Relaxed structures from a DFT study of interstitial Co at the 30° Shockley partial in Ge (Fd-3m)

They can include metastable forms and reference structures, such as a clean host or a free molecule. Learned potentials proposed many of the starting structures, and made any amorphous part.

The defect in the dipole's cell (CoGe576, charge -1), relaxed in r2SCAN:
577
Lattice="21.4749 -19.7064 0.976 20.3655 19.7064 -0.8394 0 0 16.0607" pbc="T T T"
Ge 12.512 9.433 -0.34
Ge 28.776 10.243 -0.27
Ge 17.224 6.152 -0.162
Ge 26.499 6.955 -0.177
Ge 26.474 9.406 -0.191
Ge 14.848 10.255 -0.219
Ge 14.869 12.731 -0.204
Ge 17.279 3.692 -0.09
Ge 24.25 3.682 -0.068
Ge 24.192 6.136 -0.128
Ge 19.547 6.963 -0.131
Ge 19.524 9.422 -0.149
Ge 21.845 10.236 -0.143
Ge 21.851 12.695 -0.116
Ge 17.214 13.531 -0.128
Ge 24.168 13.513 -0.141
Ge 24.205 15.97 -0.076
Ge 21.946 2.859 -0.046
Ge 17.269 15.994 -0.05
Ge 19.615 16.811 -0.026
Ge 19.747 -0.416 0.092
Ge 15.2 0.406 0.077
Ge 22.048 0.403 0.072
Ge 19.888 -2.872 0.196
Ge 12.936 -0.43 0.158
Ge 12.97 -2.902 0.291
Ge 26.892 -2.869 0.275
Ge 29.314 -6.963 0.423
Ge 31.671 -3.618 0.443
Ge 10.748 -6.307 0.466
Ge 31.635 -6.102 0.519
Ge 10.742 -3.9 0.463
Ge 8.412 -7.03 0.59
Ge 6.143 -2.897 0.705
Ge 33.961 -2.637 0.737
Ge 6.206 -0.41 0.879
Ge 3.95 0.428 0.977
Ge 41.305 -0.425 1.118
Ge 39.021 0.411 1.177
Ge 4.236 2.887 1.205
Co 34.241 -0.443 1.345
Ge 6.605 3.689 1.284
Ge 6.651 6.157 1.37
Ge 34.567 3.738 1.503
Ge 34.582 6.18 1.545
Ge 8.999 6.947 1.581
Ge 11.347 10.287 1.637
Ge 13.712 6.142 1.746
Ge 29.967 6.994 1.689
Ge 29.947 9.436 1.705
Ge 9.602 -0.655 1.798
Ge 11.437 2.812 1.755
Ge 32.293 2.86 1.796
Ge 13.756 3.675 1.834
Ge 27.673 6.143 1.818
Ge 16.039 6.969 1.828
Ge 16.025 9.436 1.8
Ge 25.316 10.224 1.825
Ge 25.314 12.675 1.847
Ge 18.46 2.865 1.942
Ge 25.424 2.861 1.941
Ge 20.773 3.681 1.949
Ge 27.72 3.688 1.881
Ge 20.714 6.138 1.886
Ge 23.028 6.954 1.879
Ge 23.003 9.409 1.861
Ge 18.357 10.245 1.853
Ge 18.369 12.708 1.88
Ge 20.699 13.522 1.901
Ge 25.557 0.405 2.036
Ge 20.75 15.981 1.973
Ge 23.075 16.806 1.957
Ge 16.288 -0.42 2.138
Ge 23.256 -0.419 2.07
Ge 30.141 -0.365 2.093
Ge 11.75 0.384 2.137
Ge 18.587 0.409 2.096
Ge 18.774 -16.819 2.192
Ge 21.091 -15.986 2.176
Ge 21.068 -3.691 2.213
Ge 16.421 -2.877 2.229
Ge 23.38 -2.874 2.218
Ge 21.142 -13.527 2.252
Ge 16.521 -12.699 2.311
Ge 23.467 -12.709 2.267
Ge 16.524 -10.247 2.337
Ge 23.481 -10.247 2.299
Ge 18.835 -9.424 2.296
Ge 25.809 -9.433 2.345
Ge 18.811 -6.968 2.283
Ge 25.797 -6.969 2.326
Ge 21.124 -6.148 2.271
Ge 14.129 -3.714 2.296
Ge 28.093 -3.681 2.323
Ge 14.173 -6.169 2.351
Ge 28.124 -6.147 2.405
Ge 9.583 -3.013 2.437
Ge 30.407 -2.812 2.376
Ge 30.494 -10.271 2.509
Ge 11.899 -9.47 2.464
Ge 11.883 -7.03 2.485
Ge 32.836 -6.929 2.557
Ge 7.256 -6.222 2.616
Ge 32.391 0.463 2.582
Ge 35.165 -6.069 2.731
Ge 7.279 -3.782 2.657
Ge 35.197 -3.553 2.771
Ge 7.581 0.374 2.804
Ge 37.583 -2.843 2.925
Ge 2.84 -0.428 2.98
Ge 0.559 0.418 3.038
Ge 37.782 -0.375 3.135
Ge 35.486 0.499 3.104
Ge 7.805 2.824 3.273
Ge 35.71 2.925 3.485
Ge 10.178 6.086 3.624
Ge 33.434 6.997 3.575
Ge 10.175 3.587 3.688
Ge 31.109 3.852 3.716
Ge 31.101 6.264 3.706
Ge 12.512 6.948 3.725
Ge 12.514 9.436 3.672
Ge 28.792 10.23 3.741
Ge 26.509 6.962 3.832
Ge 26.48 9.413 3.821
Ge 14.842 10.28 3.781
Ge 14.851 12.767 3.786
Ge 14.951 2.856 3.886
Ge 28.872 2.881 3.895
Ge 17.273 3.684 3.926
Ge 24.256 3.681 3.943
Ge 17.217 6.146 3.852
Ge 24.202 6.137 3.884
Ge 19.542 6.96 3.884
Ge 19.524 9.42 3.862
Ge 21.846 10.236 3.871
Ge 21.858 12.696 3.895
Ge 17.202 13.545 3.88
Ge 24.179 13.513 3.871
Ge 24.227 15.973 3.933
Ge 28.896 0.414 4.037
Ge 21.952 2.861 3.967
Ge 17.252 16.01 3.953
Ge 19.597 16.818 3.991
Ge 19.794 -0.414 4.093
Ge 26.634 -0.418 4.105
Ge 15.075 0.403 4.125
Ge 22.093 0.406 4.073
Ge 22.226 -16.816 4.174
Ge 17.647 -15.967 4.229
Ge 24.564 -15.986 4.198
Ge 17.594 -3.697 4.237
Ge 19.895 -2.87 4.209
Ge 12.769 -0.456 4.235
Ge 17.678 -13.517 4.298
Ge 24.623 -13.525 4.277
Ge 19.991 -12.696 4.269
Ge 26.962 -12.713 4.343
Ge 19.996 -10.24 4.301
Ge 22.314 -9.425 4.303
Ge 15.345 -6.978 4.346
Ge 22.292 -6.967 4.289
Ge 17.65 -6.152 4.292
Ge 24.613 -6.155 4.317
Ge 24.56 -3.697 4.25
Ge 12.972 -2.905 4.312
Ge 26.875 -2.867 4.288
Ge 13.069 -10.276 4.439
Ge 26.988 -10.242 4.367
Ge 15.367 -9.428 4.355
Ge 29.337 -6.941 4.438
Ge 29.327 -9.425 4.488
Ge 10.701 -6.179 4.489
Ge 31.673 -6.073 4.53
Ge 10.685 -3.715 4.495
Ge 31.689 -3.575 4.455
Ge 8.408 -7.028 4.605
Ge 6.187 -2.928 4.71
Ge 34.078 -2.798 4.835
Ge 6.407 -0.461 4.826
Ge 4.107 0.407 4.941
Ge 41.204 -0.416 5.15
Ge 32.31 0.632 5.116
Ge 34.499 -0.371 5.224
Ge 38.907 0.428 5.206
Ge 4.26 2.877 5.208
Ge 6.62 3.68 5.279
Ge 6.661 6.151 5.374
Ge 34.589 3.791 5.507
Ge 34.591 6.221 5.569
Ge 9.005 6.944 5.591
Ge 32.29 3.006 5.652
Ge 29.958 7.006 5.75
Ge 29.945 9.444 5.745
Ge 11.346 10.283 5.652
Ge 11.407 2.794 5.785
Ge 13.702 6.131 5.765
Ge 27.663 6.155 5.841
Ge 16.031 6.968 5.836
Ge 16.019 9.44 5.802
Ge 25.315 10.221 5.84
Ge 13.739 3.657 5.854
Ge 27.704 3.703 5.891
Ge 20.717 6.139 5.897
Ge 23.03 6.954 5.889
Ge 23.002 9.408 5.874
Ge 18.355 10.244 5.861
Ge 18.37 12.708 5.882
Ge 25.309 12.67 5.868
Ge 20.701 13.522 5.907
Ge 30.235 -0.375 5.982
Ge 18.464 2.866 5.953
Ge 25.413 2.865 5.965
Ge 20.775 3.682 5.961
Ge 20.758 15.982 5.975
Ge 23.086 16.809 5.96
Ge 16.325 -0.421 6.103
Ge 23.217 -0.419 6.121
Ge 18.613 0.411 6.078
Ge 25.504 0.409 6.102
Ge 18.756 -16.812 6.222
Ge 21.082 -15.984 6.198
Ge 21.064 -3.691 6.232
Ge 16.425 -2.878 6.235
Ge 23.374 -2.874 6.236
Ge 21.135 -13.525 6.269
Ge 16.534 -12.683 6.323
Ge 23.461 -12.702 6.285
Ge 23.482 -10.241 6.315
Ge 18.838 -9.418 6.314
Ge 18.81 -6.964 6.304
Ge 25.805 -6.961 6.339
Ge 21.122 -6.147 6.29
Ge 14.135 -3.717 6.316
Ge 28.101 -3.665 6.332
Ge 11.578 0.356 6.26
Ge 16.528 -10.235 6.354
Ge 25.812 -9.426 6.363
Ge 11.887 -7.034 6.448
Ge 14.178 -6.171 6.359
Ge 28.136 -6.134 6.415
Ge 30.435 -2.812 6.397
Ge 30.496 -10.275 6.524
Ge 11.899 -9.471 6.452
Ge 32.837 -6.934 6.581
Ge 7.25 -6.229 6.637
Ge 9.552 -3.005 6.586
Ge 7.257 -3.792 6.706
Ge 35.18 -6.133 6.786
Ge 35.217 -3.66 6.86
Ge 2.894 -0.423 6.926
Ge 7.401 0.411 6.926
Ge 37.585 -2.871 6.959
Ge 0.604 0.419 6.992
Ge 37.761 -0.404 7.227
Ge 9.535 -0.651 7.26
Ge 7.769 2.846 7.306
Ge 35.465 0.454 7.352
Ge 35.666 2.917 7.494
Ge 10.169 6.088 7.644
Ge 33.432 7.016 7.6
Ge 10.157 3.593 7.709
Ge 31.156 3.716 7.728
Ge 31.136 6.172 7.722
Ge 12.507 6.945 7.741
Ge 12.514 9.43 7.688
Ge 26.474 9.41 7.84
Ge 14.852 10.248 7.804
Ge 28.776 10.245 7.76
Ge 14.877 12.719 7.818
Ge 14.966 2.856 7.898
Ge 28.87 2.894 7.896
Ge 17.279 3.694 7.937
Ge 24.19 6.139 7.902
Ge 17.223 6.155 7.862
Ge 19.547 6.963 7.895
Ge 26.497 6.961 7.853
Ge 19.524 9.422 7.875
Ge 21.846 10.236 7.884
Ge 21.85 12.695 7.91
Ge 17.219 13.525 7.895
Ge 24.168 13.512 7.887
Ge 29.052 0.444 7.989
Ge 21.942 2.861 7.986
Ge 24.245 3.685 7.962
Ge 17.279 15.986 7.971
Ge 24.206 15.97 7.952
Ge 19.622 16.81 8.002
Ge 19.741 -0.415 8.124
Ge 26.75 -0.41 8.083
Ge 15.201 0.406 8.107
Ge 22.038 0.405 8.104
Ge 22.238 -16.817 8.181
Ge 24.576 -15.99 8.2
Ge 19.886 -2.87 8.226
Ge 12.937 -0.431 8.188
Ge 17.621 -15.977 8.253
Ge 17.665 -13.521 8.319
Ge 24.628 -13.528 8.284
Ge 19.983 -12.702 8.287
Ge 19.995 -10.244 8.316
Ge 22.315 -9.424 8.319
Ge 22.298 -6.965 8.303
Ge 17.638 -6.149 8.31
Ge 24.62 -6.148 8.33
Ge 17.584 -3.693 8.254
Ge 24.566 -3.688 8.262
Ge 12.971 -2.903 8.321
Ge 26.888 -2.864 8.301
Ge 26.968 -12.722 8.352
Ge 26.989 -10.249 8.38
Ge 15.362 -9.429 8.373
Ge 15.333 -6.979 8.366
Ge 13.05 -10.246 8.461
Ge 29.326 -9.43 8.502
Ge 29.329 -6.945 8.455
Ge 10.75 -6.31 8.498
Ge 10.743 -3.902 8.495
Ge 31.668 -3.59 8.492
Ge 8.412 -7.029 8.62
Ge 31.665 -6.086 8.553
Ge 6.144 -2.899 8.733
Ge 34.046 -2.829 8.879
Ge 6.207 -0.412 8.903
Ge 3.952 0.427 8.997
Ge 41.307 -0.424 9.135
Ge 39.026 0.419 9.19
Ge 4.237 2.886 9.233
Ge 6.606 3.687 9.313
Ge 34.28 -0.387 9.36
Ge 6.651 6.155 9.4
Ge 34.572 3.766 9.545
Ge 34.587 6.203 9.585
Ge 8.999 6.943 9.61
Ge 29.96 7.01 9.728
Ge 29.945 9.447 9.742
Ge 11.347 10.275 9.667
Ge 9.602 -0.656 9.826
Ge 11.437 2.811 9.786
Ge 32.268 2.994 9.77
Ge 13.713 6.14 9.776
Ge 16.028 9.429 9.828
Ge 13.756 3.673 9.864
Ge 27.713 3.7 9.911
Ge 20.713 6.141 9.916
Ge 27.668 6.154 9.851
Ge 16.041 6.965 9.855
Ge 23.028 6.956 9.91
Ge 23.002 9.411 9.892
Ge 18.359 10.239 9.88
Ge 25.315 10.226 9.856
Ge 18.374 12.7 9.906
Ge 25.312 12.676 9.878
Ge 20.701 13.518 9.929
Ge 18.458 2.868 9.972
Ge 25.419 2.866 9.972
Ge 20.772 3.684 9.981
Ge 20.754 15.977 10.002
Ge 23.079 16.805 9.985
Ge 23.245 -0.417 10.102
Ge 30.103 -0.389 10.068
Ge 18.584 0.412 10.129
Ge 25.542 0.41 10.067
Ge 18.771 -16.815 10.228
Ge 21.092 -15.986 10.205
Ge 21.065 -3.69 10.243
Ge 23.376 -2.872 10.247
Ge 16.286 -0.419 10.17
Ge 11.75 0.383 10.167
Ge 21.141 -13.527 10.282
Ge 16.528 -12.689 10.345
Ge 23.467 -12.708 10.296
Ge 23.482 -10.246 10.329
Ge 18.836 -9.421 10.327
Ge 18.812 -6.966 10.314
Ge 21.123 -6.147 10.302
Ge 14.129 -3.713 10.327
Ge 16.421 -2.876 10.261
Ge 16.525 -10.24 10.37
Ge 25.811 -9.431 10.376
Ge 25.799 -6.967 10.355
Ge 14.173 -6.168 10.383
Ge 28.127 -6.144 10.435
Ge 28.086 -3.677 10.351
Ge 30.408 -2.82 10.43
Ge 32.27 0.631 10.38
Ge 30.494 -10.277 10.54
Ge 11.9 -9.469 10.504
Ge 11.884 -7.029 10.521
Ge 9.583 -3.013 10.467
Ge 32.842 -6.945 10.597
Ge 7.257 -6.224 10.648
Ge 7.278 -3.783 10.688
Ge 35.192 -6.156 10.794
Ge 7.579 0.373 10.832
Ge 35.237 -3.689 10.871
Ge 37.61 -2.895 10.965
Ge 2.849 -0.429 11.001
Ge 0.572 0.416 11.057
Ge 37.904 -0.436 11.184
Ge 35.645 0.397 11.291
Ge 7.803 2.822 11.302
Ge 35.704 2.878 11.497
Ge 33.441 6.986 11.625
Ge 10.174 3.584 11.718
Ge 10.177 6.081 11.655
Ge 31.1 6.274 11.743
Ge 12.514 9.425 11.706
Ge 31.113 3.866 11.751
Ge 12.511 6.941 11.755
Ge 14.85 10.246 11.823
Ge 28.791 10.229 11.781
Ge 14.869 12.716 11.844
Ge 14.95 2.857 11.918
Ge 28.875 2.888 11.915
Ge 17.217 6.147 11.885
Ge 24.201 6.138 11.917
Ge 19.541 6.961 11.915
Ge 26.508 6.964 11.868
Ge 19.523 9.421 11.895
Ge 26.479 9.415 11.855
Ge 21.845 10.236 11.902
Ge 21.858 12.696 11.927
Ge 17.213 13.516 11.916
Ge 24.178 13.513 11.903
Ge 28.908 0.419 12.043
Ge 21.953 2.863 11.999
Ge 17.272 3.685 11.958
Ge 24.258 3.682 11.978
Ge 17.267 15.973 12
Ge 24.227 15.973 11.965
Ge 19.606 16.807 12.024
Ge 19.794 -0.412 12.127
Ge 26.642 -0.415 12.122
Ge 22.092 0.408 12.108
Ge 22.228 -16.818 12.203
Ge 24.565 -15.987 12.226
Ge 19.895 -2.869 12.24
Ge 15.074 0.403 12.157
Ge 17.64 -15.985 12.264
Ge 17.673 -13.528 12.331
Ge 24.623 -13.526 12.307
Ge 19.987 -12.704 12.3
Ge 19.993 -10.246 12.331
Ge 22.312 -9.428 12.333
Ge 22.291 -6.969 12.318
Ge 17.65 -6.152 12.323
Ge 24.612 -6.155 12.345
Ge 17.593 -3.697 12.268
Ge 24.556 -3.696 12.277
Ge 12.971 -2.904 12.344
Ge 26.87 -2.865 12.317
Ge 12.767 -0.456 12.267
Ge 26.962 -12.714 12.373
Ge 26.987 -10.244 12.397
Ge 15.368 -9.428 12.389
Ge 15.345 -6.977 12.378
Ge 13.073 -10.284 12.48
Ge 29.326 -9.429 12.518
Ge 29.335 -6.945 12.469
Ge 10.7 -6.177 12.522
Ge 10.684 -3.713 12.526
Ge 31.692 -3.59 12.5
Ge 8.407 -7.028 12.641
Ge 31.674 -6.086 12.564
Ge 6.187 -2.928 12.741
Ge 34.086 -2.837 12.875
Ge 6.405 -0.46 12.856
Ge 4.105 0.406 12.971
Ge 32.352 0.601 12.961
Ge 41.254 -0.427 13.181
Ge 38.98 0.419 13.24
Ge 4.259 2.876 13.238
Ge 34.551 -0.421 13.335
Ge 6.619 3.678 13.308
Ge 6.659 6.148 13.404
Ge 34.611 3.712 13.564
Ge 34.603 6.165 13.607
Ge 9.003 6.94 13.62
Ge 32.298 2.96 13.664
Ge 11.343 10.275 13.681
Ge 11.405 2.794 13.817
Ge 13.701 6.129 13.797
Ge 29.966 6.991 13.796
Ge 16.023 9.43 13.847
Ge 29.949 9.433 13.784
Ge 13.738 3.656 13.886
Ge 27.718 3.696 13.926
Ge 20.716 6.14 13.93
Ge 27.667 6.149 13.873
Ge 16.032 6.961 13.875
Ge 23.03 6.954 13.921
Ge 23.001 9.409 13.906
Ge 18.356 10.239 13.899
Ge 25.314 10.221 13.873
Ge 18.374 12.702 13.926
Ge 25.308 12.671 13.9
Ge 20.704 13.519 13.942
Ge 30.268 -0.376 13.97
Ge 18.464 2.867 13.985
Ge 25.423 2.863 13.996
Ge 20.776 3.683 13.993
Ge 20.76 15.979 14.012
Ge 23.087 16.809 13.993
Ge 16.324 -0.421 14.134
Ge 23.232 -0.419 14.15
Ge 18.613 0.411 14.11
Ge 25.527 0.407 14.134
Ge 21.085 -15.985 14.226
Ge 18.762 -16.816 14.255
Ge 21.136 -13.527 14.3
Ge 23.461 -12.703 14.315
Ge 23.481 -10.242 14.344
Ge 18.836 -9.424 14.345
Ge 18.81 -6.968 14.334
Ge 21.122 -6.149 14.32
Ge 14.134 -3.717 14.348
Ge 21.065 -3.691 14.261
Ge 16.425 -2.878 14.267
Ge 23.376 -2.874 14.267
Ge 11.575 0.357 14.291
Ge 16.532 -12.697 14.357
Ge 16.526 -10.245 14.384
Ge 25.811 -9.427 14.392
Ge 25.803 -6.962 14.368
Ge 14.178 -6.171 14.39
Ge 28.133 -6.136 14.444
Ge 28.094 -3.664 14.357
Ge 30.428 -2.819 14.431
Ge 11.898 -9.472 14.484
Ge 11.886 -7.034 14.479
Ge 30.492 -10.28 14.554
Ge 32.831 -6.947 14.618
Ge 9.55 -3.002 14.617
Ge 7.248 -6.227 14.67
Ge 7.255 -3.79 14.738
Ge 35.177 -6.152 14.816
Ge 35.19 -3.688 14.919
Ge 37.577 -2.904 14.985
Ge 2.901 -0.423 14.964
Ge 0.614 0.415 15.037
Ge 7.396 0.412 14.959
Ge 37.84 -0.444 15.228
Ge 9.532 -0.649 15.292
Ge 7.767 2.847 15.337
Ge 35.689 2.8 15.549
Ge 35.539 0.279 15.599
Ge 33.438 6.998 15.623
Ge 10.156 3.594 15.74
Ge 10.168 6.089 15.675
Ge 31.194 3.646 15.79
Ge 31.155 6.123 15.758
Ge 12.506 6.947 15.773
Ge 14.966 2.856 15.929
Ge 28.887 2.878 15.929
Ge 32.784 0.189 15.976
Ge 29.1 0.43 16.031
Ge 26.781 -0.416 16.115
Ge 22.237 -16.819 16.212
Ge 24.574 -15.993 16.231
Ge 17.61 -15.992 16.284
Ge 24.626 -13.532 16.315
Ge 19.981 -12.707 16.318
Ge 19.995 -10.248 16.347
Ge 22.314 -9.426 16.35
Ge 22.298 -6.967 16.333
Ge 17.638 -6.152 16.339
Ge 17.585 -3.695 16.284
Ge 24.569 -3.69 16.293
Ge 17.665 -13.534 16.351
Ge 26.964 -12.728 16.382
Ge 26.982 -10.258 16.41
Ge 15.361 -9.435 16.403
Ge 15.333 -6.983 16.395
Ge 24.62 -6.15 16.36
Ge 13.052 -10.259 16.485
Ge 29.315 -9.441 16.531
